compound & space group & system & method & remark & result \\
\hline
a-InGaZnO$_4$ at a low density of 5.53 g/cm³ & - & Zn atom (bonded to 5 O at 1.93 to 2.27 Å), pristine, quenched model 8 & HSE06 on r2SCAN geometries & such values missed their lab check; a learned potential made the glass & quadrupole coupling C_Q of ⁶⁷Zn -15.7 MHz \\
low-cristobalite SiO$_2$ (101) facet terminated by single silanols at 4.9/nm² & - & surface O atom (bonded to Si, and to Al of the adsorbate; 0.3 Å below the adsorbate-free surface's top heavy atom) beside the adsorbed product of the step O-H* + AlMe2(OiPr) → O-AlMe(OiPr)* + CH4, surface concentration Γ = 0.61 nm⁻² & HSE06 ΔSCF on r2SCAN+rVV10 geometries & its lab check passed, but had no case like this; the product may have lower forms & core-level O 1s binding energy (from the vacuum level of the adsorbate-free surface, calibrated to one measured line) 536.70 eV; core-level O 1s binding-energy shift (relative to the substrate's own line) -1.25 eV \\
Ru(0001) (clean) & - & band of the Ru-B stretch of B bonded to two Cl and three Ru (mixed with the skeletal bend at B bonded to two Cl and three Ru; one mode per cell) at the reacting site after the step BCl3 → BCl2* + Cl*, 1.0 nm² surface cell & r2SCAN+rVV10 & not checked against measurements; the product may have lower forms & infrared intensity (per cell, field normal to the surface) 2.1 km/mol \\
MoO$_2$Cl$_2$* → MoO$_2$Cl* + Cl* on Mo(110) already carrying 5.3 × 10¹⁴ H adatoms/cm² & - & supercell area of 1.12 nm² & optB88-vdW//rev-vdW-DF2 & the same calculation in rev-vdW-DF2 missed its lab check on clean surfaces' barriers & energy of the transition state relative to the gas-phase reactant -4.43 eV; energy of the transition state less that on the clean surface, both relative to the gas 0.04 eV \\
gaseous BH3(OH2)⁻ & - & doublet, in loosely held pieces, anion of: aquatrihydridoboron & ωB97X-D3(BJ) & the ion is at best metastable & Hirshfeld charge on the B atom -0.39 e; Hirshfeld spin population on the B atom 0.69 \\
a-Ta$_2$O$_5$ (4.7 OH/nm²) & - & H2 adsorbed on a full inhibitor layer of trimethoxy(propyl)silane (bound by Si(nPr)(OMe)3 + H* → SiC5H13O2* + CH4O; 1.6 per nm²), A = 1.27 nm², P = 10 Pa & transition-state theory on rev-vdW-DF2//r2SCAN+rVV10 & r2SCAN+rVV10 missed its lab check on layers' densities and losses; one patch of a glass that a learned potential made; the slab has a lower form & log10 of the equilibrium fractional coverage by the intact molecule, ignoring reactions (250 °C) -8.6 \\
elementary step CCO* + * → C2* + O* on Cu(111) & - & - & rev-vdW-DF2 & this method missed its lab check & activation barrier from the adsorbed reactant 3.09 eV \\
monoclinic HfO$_2$ & P2$_1$/c & sodium incorporated on the hafnium sublattice ($\mathrm{Na_{Hf}}$), charge -2, spin 1/2, about C1 symmetry, nucleus: Na with 7 O at 2.20 to 2.45 Å, part of the defect, 2.36 Å from the atom with the most spin & PBEsol on HSE06 geometries & this charge is never the stable one & quadrupole coupling eQVzz/h of ²³Na 2.99 MHz; net spin on the atom (in its Voronoi cell) 0.009 electrons \\
H$_3$PO$_4$-mediated Si–O bond hydrolysis in Si(OH)$_3$–OSiH$_3$ (SiO$_2$ cluster model) in water & - & 3 additional explicit water molecules, 1 M etchant, associative pathway, not the lowest path found & PBE0-D3(BJ)/SMD//B3LYP-D4 & this method missed its lab check & Gibbs energy barrier at 25 °C (largest rise from the reactants or any minimum reached first) 79.6 kJ/mol \\
Si & - & zinc–carbon defect pair ($\mathrm{Zn_{Si}}$–$\mathrm{C_{i}}$), charge -1, spin 1/2, about C2v symmetry, nucleus: Si with 1 Zn at 2.29 Å and 3 Si at 2.32 to 2.33 Å, 3.5 Å from the atom with the most spin, mean of 2 alike & PBEsol on HSE06 geometries & a lower, rearranged state exists & net spin on the atom (in its Voronoi cell) 0.039 electrons \\